Relaxed structures from a DFT study of a free-standing 2.2 nm thick (0001) film of NbSi2 (P6222); 10 atomic layers

They can include metastable forms, forms that only their symmetry keeps from distorting, and reference structures, such as a clean host or a free molecule. Many lattices were held, and may come from another functional.

A film (10 Nb and 20 Si atoms), relaxed in PBEsol:
30
Lattice="4.8062 0 0 2.4031 4.1623 0 0 0 34.8" pbc="T T F"
Si 3.573 0.699 7.507
Si 3.637 3.463 7.507
Nb 1.202 2.081 7.584
Si 1.136 0.667 9.699
Si 6.073 3.495 9.699
Nb 3.605 2.081 9.755
Nb 2.403 0 11.907
Si 4.82 1.327 11.917
Si 2.39 2.836 11.917
Si 3.658 0.666 14.104
Nb 1.202 2.081 14.113
Si 3.551 3.496 14.104
Si 1.148 0.662 16.303
Nb 3.605 2.081 16.305
Si 6.061 3.5 16.303
Nb 2.403 0 18.495
Si 4.806 1.325 18.497
Si 2.404 2.837 18.497
Si 3.655 0.661 20.696
Nb 1.202 2.081 20.687
Si 3.554 3.501 20.696
Si 1.142 0.675 22.883
Nb 3.605 2.081 22.893
Si 6.067 3.487 22.883
Nb 2.403 0 25.045
Si 4.816 1.318 25.101
Si 2.394 2.845 25.101
Nb 1.202 2.081 27.216
Si 3.584 0.719 27.293
Si 3.625 3.444 27.293

A film (10 Nb and 20 Si atoms), relaxed in r2SCAN:
30
Lattice="4.8062 0 0 2.4031 4.1623 0 0 0 34.8" pbc="T T F"
Si 3.562 0.713 7.49
Si 3.648 3.449 7.49
Nb 1.202 2.081 7.564
Si 1.127 0.664 9.686
Si 6.083 3.498 9.686
Nb 3.605 2.081 9.751
Nb 2.403 0 11.901
Si 4.82 1.316 11.914
Si 2.389 2.846 11.914
Si 3.665 0.661 14.102
Nb 1.202 2.081 14.112
Si 3.544 3.501 14.102
Si 1.14 0.658 16.303
Nb 3.605 2.081 16.305
Si 6.069 3.504 16.303
Nb 2.403 0 18.495
Si 4.806 1.316 18.497
Si 2.403 2.846 18.497
Si 3.663 0.658 20.698
Nb 1.202 2.081 20.688
Si 3.546 3.505 20.698
Si 1.133 0.67 22.886
Nb 3.605 2.081 22.899
Si 6.076 3.492 22.886
Nb 2.403 0 25.049
Si 4.818 1.308 25.114
Si 2.391 2.854 25.114
Nb 1.202 2.081 27.236
Si 3.566 0.721 27.31
Si 3.643 3.441 27.31
